Computed values

Crystal & System & Theory & Remark & Result \\
\hline
one La atom inserted into an a-C:H network containing 36% hydrogen & mean over cells' lowest sites & DD-PBE0 on r2SCAN geometries & not checked against measurements; the glass is a bond-switching model & (0/+1) level relative to the valence band maximum 1.89 eV \\
amorphous In2O3 & In atom (with a share of the trapped electrons; neighbours O at 2.07, 2.13 and 2.32 Å; nearest metal In at 2.99 Å; 2.37 Å from the defect) at an O vacancy holding one H (charge -1; as H on metal; the missing O was bonded to 3 In; nearest metals In at 2.1 Å, In at 2.4 Å, In at 2.5 Å, In at 3.2 Å and In at 3.6 Å) & LAK on r2SCAN geometries & such values missed their lab check, which had only other elements; a learned potential made the glass; it may ionize in a larger cell; metals trap two of the electrons, and in HSE06 such forms are almost never as stable as charge +1; includes a lasting rearrangement of the glass & ¹¹⁵In NQCC (C_Q) -393 MHz; electric-field-gradient (EFG) asymmetry η 0.60 \\
N_O in low-density a-InGaZnO4 (5.53 g/cm³) & at an O site originally bonded to Zn at 1.98 Å, In at 2.15 Å, In at 2.40 Å, In at 2.40 Å, Fermi level at the conduction band minimum, against ½N2 and ½O2 & r2SCAN meta-GGA & a learned potential made the glass; not checked against measurements, and a related check on crystals missed; a single hole may be bound too weakly; one site in one model & ΔEf (charge 0) 4.55 eV \\
Ru(CO)* on mixed Ru/Si-terminated RuSi(110) (CsCl structure) & - & rev-vdW-DF2 & this method missed its lab check & E_form using solid Ru and CH4, H2O and H2 gases as references 2.59 eV \\
amorphous InGaO_x (In/Ga = 3/1) & O atom (bonded to 4 In; 3.37 Å from the defect) at interstitial H (charge -1; as a hydroxyl; nearest metals Ga at 2.5 Å, Ga at 2.5 Å, In at 2.5 Å, In at 2.6 Å and In at 2.7 Å) & r2SCAN meta-GGA & not checked against measurements; a learned potential made the glass; metals trap two of the electrons, and in HSE06 such forms are almost never as stable as charge +1; without the cell's charged background, about 0.2 eV higher per unit of positive charge; with the core hole its sign may differ & initial-state O 1s binding energy relative to the average for oxygen in the defect-free film 0.36 eV; initial-state oxygen 1s core-electron binding energy minus that of the same atom without the defect -0.17 eV \\
monoclinic zirconium dioxide & As substitutional on O (AsO), in its lowest form at each charge & DD-r2SCAN & not checked against measurements & (-1/+1) level relative to the valence band maximum 3.86 eV; pressure coefficient of the (+1/-1) transition level relative to the valence band maximum -32 meV/GPa; d(EC − ET)/dp, +1/-1 level 34 meV/GPa \\
amorphous HfO2 & reaction Hf-O + H2 → Hf-H + H-O of one molecule with one Hf-O bond, at one 2.2 Å bond picked as typical, with the attacked Hf bonded to 8 O, and the leaving O to 3 Hf at angles of 103° and 144° to the bond & rev-vdW-DF2 on r2SCAN+rVV10 geometries & barely checked against measurements; a learned potential made the glass; other bonds change too; probably about 0.2 eV too low, to judge by coupled cluster on molecules; the search is unsure in glasses with a metal; includes the molecule's move from another atom, where it may react more easily; the attacked bond doesn't fully break; a higher saddle may lie on the way & barrier height from the molecule's lowest-energy configuration adjacent to the bond 2.28 eV \\
second intermediate in the cleavage of the Si–N bond of the SiCN cluster model Si(NH2)3-N(CH3)SiH3 by OH⁻ in aqueous solution & 3 further explicit waters, etchant at 1 mol/L, associative path; at this point: adduct & ωB97M-V/SMD//B3LYP-D4 & - & Si-N Wiberg bond order (bond to the leaving group) 0.64; IAO charge on the central Si atom 1.72 e; charge of the departing N atom in the intrinsic atomic orbital basis -1.02 e; WBI of the newly formed Si–O bond 0.71 \\
single Ca atom on free-standing monolayer 1H-MoS2 with one S of the top layer substituted by O & where it lands from above, in a periodic sheet of 81 atoms & r2SCAN+rVV10 & the spin state depends on the k-mesh & HOMO energy referenced to vacuum at the atom-bearing face -3.68 eV; lowest unoccupied level relative to vacuum on the atom side -3.45 eV \\
gas-phase reaction ZrCl3(Me-amd) → ZrCl3 + Me-amd & Me-amd: N,N'-dimethylacetamidinato & r2SCAN-D4//PBE0-D3(BJ) & not checked against measurements & bond dissociation enthalpy at 298 K 437.8 kJ mol⁻¹ \\
HfF4(100) surface & reaction Hf* + 4 F* + 4 HNMe2(g) → Hf vacancy + Hf(NMe2)4(g) + 4 HF(g) at a top Hf atom (originally bonded to 6 F), 1.52 nm² cell & r2SCAN+rVV10 & this method missed its lab check on which materials etch & overall reaction energy per removed atom 8.42 eV \\
amorphous oxide with a metal composition of In:Ga:Zn = 3:1:2 & O atom (bonded to 2 In, 1 Ga and 1 Zn at 1.88 to 2.19 Å), defect-free, quenched sample 7 & r2SCAN meta-GGA & such values missed their lab check; a learned potential made the glass & ¹⁷O C_Q 2.39 MHz; electric-field-gradient (EFG) asymmetry η 0.21 \\